According to r2SCAN+rVV10, Ca3N2 (Ia-3) has an E_surf of the energetically most favourable (001) termination of 1.253 J/m² and a work function of the most stable (001) termination of 3.10 eV.
At the HSE06 level, CaZn2F6 (Pbcn) shows a calculated lowest direct bandgap of 6.95 eV.
At the r2SCAN level, Sr23RhHf4O32 (Amm2) shows a magnetization M of 0.00 μ_B/atom.
According to r2SCAN+U, the neutral point defect Vac(O) in monoclinic FeGe2O7Y (No. 12) has a M_tot(with vacancy) − M_tot(pristine) of 0.00 μ_B.
According to r2SCAN, tetragonal AgCuSiTe4Zn (No. 82) has a shear modulus μ of 23 GPa and a Young modulus of 59 GPa.
According to r2SCAN+U, orthorhombic strontium vanadium oxide (SrV10O15) (No. 64) has a density of 5.00 g cm⁻³ and an energy above the convex hull of competing phases of -17 meV/atom.
According to the study of adsorption in HSE06 (starting from r2SCAN's structures), the (0001) surface of rhombohedral copper iron oxide (CuFeO3) (No. 148) has an OH adsorption energy (HSE06) of 1.82 eV.
At the r2SCAN level, orthorhombic Ti5VRh6 intermetallic (No. 71) shows an rms group velocity of electrons at the Fermi energy of 2.68 10⁵ m/s, a plasma frequency along the a axis of 2.63 eV, an unscreened plasma frequency along b of 3.20 eV and an ωp,c of 2.38 eV.
At the r2SCAN level, rhombohedral barium tungsten oxide (Ba3W2O9) (No. 166) shows a magnetization M of 0.00 μ_B/atom.
At the r2SCAN+rVV10 level, monoclinic Bi7Ge8NbTe20 (No. 8) (remark: the magnetic order is undecided) shows a maximum local magnetic moment of 1.36 μ_B, a μ_0M_s of 0.02 T and a lowest energy among non-FM spin configurations, referenced to FM of 1 meV per magnetic atom.
According to r2SCAN, orthorhombic radium zirconium sulfide (Ra2ZrS4) (No. 62) has a magnetization M of 0.00 μ_B/atom.
According to r2SCAN, orthorhombic manganese ruthenium arsenide (MnRuAs4) (No. 18) has a volume per atom of 17.4 Å^3/atom.
At the r2SCAN level, the (010) surface of orthorhombic zirconium aluminum oxide (Zr3AlO) (No. 63) shows a r2SCAN molecular adsorption energy of H2 of -0.43 eV.
According to HSE06, beta-silver molybdate has a smallest HSE06 direct gap between the first and second conduction bands near the band edge (up to 5 eV) of 0.73 eV.
According to HSE06 fit to orders, brownmillerite-type Ca2FeMnO5 (transition: Néel) has a Néel temperature in the mean-field approximation from a fit to HSE06 energies of magnetic configurations of 577 K, a Curie-Weiss temperature from HSE06 energy mapping of -594 K, a magnon bandwidth from HSE06 energy mapping of 71 meV and a spin-wave velocity vsw from exchange constants fitted to magnetic orders in HSE06 of 26.4 km/s.
At the r2SCAN level, Hf2NbIn (P4/mmm) shows a volume per atom of 20.9 Å^3/atom.